Compound  Symmetry  Case  Theory  Remark  Result
TiZrTaSe6  P3m1, #156  +1.5% biaxial strain in the (0001) plane  rVV10  -  D(E) averaged from about 0.2 eV below to about 0.2 eV above EF 0.444 states/eV per atom; strain energy Es 4.049 meV/atom; direction-averaged in-plane stress σip (positive for tension) 1.736 GPa
TiMo5  Cmmm, #65  -  DFT-PBEsol  -  D(E) averaged from about 0.2 eV below to about 0.2 eV above EF 0.471 states/eV per atom; G_VRH 110.0 GPa; isotropic Young's modulus in the Voigt–Reuss–Hill (VRH) scheme 287.9 GPa; ν (Hill average) 0.309; polycrystalline longitudinal sound velocity 6.452 km s⁻¹; polycrystalline transverse sound velocity 3.391 km s⁻¹
Ta3W  Immm, #71  +3.6% shear strain between [100] and [010]  DFT-PBEsol  -  D(E) averaged from about 0.2 eV below to about 0.2 eV above EF 0.931 states/eV per atom; mean Fermi velocity ⟨vF⟩ 4.994 10⁵ m/s; strain energy Es 4.199 meV/atom; shear stress τ 2.241 GPa
TiV5Cr2  I4/mmm  on the lattice of TiV5W2  r²SCAN+rVV10  doubtful  D(E) averaged from about 0.2 eV below to about 0.2 eV above EF 1.361 states/eV per atom; spin polarisation near the Fermi level 24.67 %; maximum site-projected spin moment 2.204 Bohr magnetons
AuCu  Pm-3m, #221  -  AM05  -  D(E) averaged from about 0.2 eV below to about 0.2 eV above EF 0.299 states/eV per atom; mean Fermi velocity ⟨vF⟩ 10.98 10⁵ m/s; elastic stiffness coefficient c11 171.5 GPa; elastic stiffness coefficient c12 175.7 GPa; elastic stiffness coefficient c44 91.22 GPa
Zr8W  I4/mmm  -  vdW-DF-cx  -  D(E) averaged from about 0.2 eV below to about 0.2 eV above EF 1.607 states/eV per atom
Ta2Pt3  Immm  -  DFT-r2SCAN  -  D(E) averaged from about 0.2 eV below to about 0.2 eV above EF 0.505 states/eV per atom
1T-NbSe2  P-3m1  +2.4% uniaxial strain along [11-20]  GFN1-xTB (tight binding)  -  D(E) averaged from about 0.2 eV below to about 0.2 eV above EF 1.233 states/eV per atom; mean Fermi velocity ⟨vF⟩ 1.973 10⁵ m/s; strain energy Es 1.979 meV/atom; uniaxial tensile stress (negative in compression) 1.446 GPa
ZrTaRu2  P4/mmm  +2.4% uniaxial strain along [100], other dimensions held  DFT-r2SCAN  -  D(E) averaged from about 0.2 eV below to about 0.2 eV above EF 0.873 states/eV per atom; mean Fermi velocity ⟨vF⟩ 3.235 10⁵ m/s; strain energy Es 11.17 meV/atom; uniaxial tensile stress (negative in compression) 8.263 GPa
Ti2Ni4ZnAl  P-3m1, #164  -  DFT (LDA)  -  D(E) averaged from about 0.2 eV below to about 0.2 eV above EF 0.785 states/eV per atom
delafossite PdCoO2  R-3m, #166  +1.2% shear strain between [1-100] and [0001]  vdW-DF-cx  -  D(E) averaged from about 0.2 eV below to about 0.2 eV above EF 0.213 states/eV per atom; mean Fermi velocity ⟨vF⟩ 4.110 10⁵ m/s
Hf3Zr3GaBi2  P-62m  +1.5% biaxial strain in the (11-20) plane  MGGAC  -  D(E) averaged from about 0.2 eV below to about 0.2 eV above EF 0.320 states/eV per atom
GaSnBi2  Fm-3m, #225  -  DFT-r2SCAN  -  D(E) averaged from about 0.2 eV below to about 0.2 eV above EF 0.611 states/eV per atom
TmAgSe2  P-42_1m, #113  -  DFT-PBEsol  -  D(E) averaged from about 0.2 eV below to about 0.2 eV above EF 2.035 states/eV per atom; spin polarisation near the Fermi level -78.77 %; maximum site-projected spin moment 1.530 Bohr magnetons
CuSbAs2  I-42d  +3% biaxial strain in the (001) plane, other dimensions held  DFT-r2SCAN  -  D(E) averaged from about 0.2 eV below to about 0.2 eV above EF 0.118 states/eV per atom; strain energy Es 18.39 meV/atom; direction-averaged in-plane stress σip (positive for tension) 3.863 GPa
BaZn2Bi2  I4/mmm, #139  +1% uniaxial strain along [110]  BEEF-vdW  -  D(E) averaged from about 0.2 eV below to about 0.2 eV above EF 0.275 states/eV per atom
Ni5GaSe2  I4/mmm, #139  -  TASK  -  D(E) averaged from about 0.2 eV below to about 0.2 eV above EF 0.520 states/eV per atom
Ru2AgCu3  Amm2  +3% uniaxial strain along [001], other dimensions held  DFT-PBEsol  -  D(E) averaged from about 0.2 eV below to about 0.2 eV above EF 1.149 states/eV per atom; strain energy Es 8.718 meV/atom; uniaxial tensile stress (negative in compression) 6.607 GPa
VRuCoPd  Pmmm  -  DFT-r2SCAN  -  D(E) averaged from about 0.2 eV below to about 0.2 eV above EF 0.747 states/eV per atom; mean Fermi velocity ⟨vF⟩ 3.535 10⁵ m/s; G_VRH 146.0 GPa; isotropic Young's modulus in the Voigt–Reuss–Hill (VRH) scheme 369.3 GPa; ν (Hill average) 0.265; polycrystalline longitudinal sound velocity 6.639 km s⁻¹
Zr6PdBi2  P-62m, #189  -  DFT-r2SCAN  -  D(E) averaged from about 0.2 eV below to about 0.2 eV above EF 0.643 states/eV per atom
CeRu2CP  Cmcm  +1.5% biaxial strain in the (001) plane  DFT-r2SCAN  doubtful: the average over energy may be far from the value at the Fermi level itself, and can even change the other way  D(E) averaged from about 0.2 eV below to about 0.2 eV above EF 1.089 states/eV per atom
ScMoN2  Pmm2, #25  on the lattice of VMoN2  MS-PBEl  -  D(E) averaged from about 0.2 eV below to about 0.2 eV above EF 0.599 states/eV per atom; mean Fermi velocity ⟨vF⟩ 2.558 10⁵ m/s
RhCo6  C2/m, #12  -  TM  -  D(E) averaged from about 0.2 eV below to about 0.2 eV above EF 1.055 states/eV per atom; spin polarisation near the Fermi level -68.10 %; maximum site-projected spin moment 1.802 Bohr magnetons
Co2PdGeSi2  P4/mmm  at 12 GPa  MS-PBEl  -  D(E) averaged from about 0.2 eV below to about 0.2 eV above EF 0.360 states/eV per atom; spin polarisation near the Fermi level -11.19 %; maximum site-projected spin moment 0.695 Bohr magnetons
CoPtCu5  Cm, #8  +1% biaxial strain in the (001) plane  DFT-PBEsol  -  D(E) averaged from about 0.2 eV below to about 0.2 eV above EF 0.720 states/eV per atom; spin polarisation near the Fermi level -54.34 %; maximum site-projected spin moment 1.605 Bohr magnetons; strain energy Es 2.135 meV/atom; direction-averaged in-plane stress σip (positive for tension) 2.892 GPa
Sc2Ni6B  Fm-3m  +2.4% uniaxial strain along [110]  DFT-r2SCAN  -  D(E) averaged from about 0.2 eV below to about 0.2 eV above EF 0.592 states/eV per atom; strain energy Es -0.465 meV/atom; uniaxial tensile stress (negative in compression) 0.790 GPa
Hf5MoCu2  I4/mmm, #139  -  DFT-r2SCAN  -  D(E) averaged from about 0.2 eV below to about 0.2 eV above EF 0.984 states/eV per atom
MoFe3B4  Pm, #6  -  MGGAC  -  D(E) averaged from about 0.2 eV below to about 0.2 eV above EF 0.450 states/eV per atom; spin polarisation near the Fermi level -27.81 %; maximum site-projected spin moment 2.505 Bohr magnetons
Mg4ZnGa  P4/mmm, #123  +3% uniaxial strain along [100]  DFT-PBEsol  -  D(E) averaged from about 0.2 eV below to about 0.2 eV above EF 0.386 states/eV per atom; uniaxial tensile stress (negative in compression) 1.249 GPa
FeCo4In5  P4/mmm, #123  -  DFT-r2SCAN  -  D(E) averaged from about 0.2 eV below to about 0.2 eV above EF 0.580 states/eV per atom; spin polarisation near the Fermi level -32.85 %; maximum site-projected spin moment 2.729 Bohr magnetons
RuVCoGa  F-43m, #216  -  r²SCAN-L  -  D(E) averaged from about 0.2 eV below to about 0.2 eV above EF 0.710 states/eV per atom; mean Fermi velocity ⟨vF⟩ 2.068 10⁵ m/s; spin polarisation near the Fermi level 93.35 %; maximum site-projected spin moment 0.916 Bohr magnetons
In5Sn2  C2/m  +1.5% uniaxial strain along [100], other dimensions held  DFT-PBEsol  doubtful  D(E) averaged from about 0.2 eV below to about 0.2 eV above EF 0.452 states/eV per atom